{"formula": "ordered AgAlS0.5Se1.5", "sg": "C2", "case": "ε_[100] = +3.6%, uniaxial", "xc": "HSE12", "calculated E_gap [eV]": 2.77}
{"formula": "CuPtAl2", "sg": "Pmmm", "xc": "DFT-r2SCAN", "density [g/cm^3]": 9.464, "average nearest-neighbor distance ⟨dNN⟩ [angstrom]": 2.604, "a-axis lattice constant [angstrom]": 3.019, "b lattice parameter [angstrom]": 3.133, "c-axis lattice parameter [angstrom]": 5.798, "average distance from the Cu site to its 12 nearest neighbors [angstrom]": 2.715}
{"formula": "AlBAs2", "sg": "P-4m2", "case": "+1.5% biaxial strain in the (001) plane", "xc": "PET-MAD-S 1.6 (machine-learned potential)", "E_strain [meV per atom]": 4.485, "avg. in-plane stress (+ = tension) [GPa]": 2.561}
{"formula": "ordered Mg0.2Cd0.2Hg0.6S", "sg": "R3m", "case": "-4.5% biaxial strain parallel to (10-10)", "xc": "M06-2X", "calculated E_gap [eV]": 3.42}
{"formula": "YLuH4", "sg": "P4/nmm", "case": "(2,2) superlattice", "xc": "MACE-MPA-0 (machine-learned potential)", "ΔHf [eV/atom]": -0.76}
{"formula": "HfGeO4", "sg": "I-4m2", "case": "on the lattice of HfSnO4", "xc": "HSE06+BSE", "ground-state direct-exciton binding energy [eV]": 0.565, "optical gap (lowest bright exciton) [eV]": 3.325, "589 nm refractive index with excitonic contributions included": 2.152}
{"formula": "La3As2Sb", "sg": "P-3m1", "xc": "SCAN", "atomic volume [Å³ per atom]": 31.3}
{"formula": "Ti2ZnGa", "sg": "I4/mmm", "xc": "DFT-r2SCAN", "atomic volume [Å³ per atom]": 15.3}
{"formula": "Y3Fe2Cd", "sg": "P4/mmm", "xc": "DFT-r2SCAN", "remark": "doubtful: it relaxed to a cell whose proportions differ from the given one's by over 8%", "shear sound speed (polycrystalline) [km s⁻¹]": 2.301, "Debye temperature from elastic constants [K]": 268.7}
{"formula": "epsilon-iron", "measured": "Fe (Im-3m): longitudinal speed of sound 5960 m/s, transverse speed of sound 3224 m/s (293 K); Fe (α, Im-3m): Poisson's ratio 0.28 (293 K)", "xc": "DFT (LDA)", "C13 [GPa]": 187.8, "C33 [GPa]": 707.0, "C44 [GPa]": 197.2, "Poisson's ratio (Hill)": 0.248, "polycrystalline P-wave velocity [km s⁻¹]": 8.084, "shear sound speed (polycrystalline) [km s⁻¹]": 4.680}
{"formula": "Ba2TiPbO6", "sg": "Fm-3m", "xc": "DFT-PBEsol", "conduction-band effective mass [m₀]": 0.38}
{"formula": "magnesium hafnate", "sg": "Cmcm", "xc": "LAK", "conduction-band effective mass [m₀]": 0.82}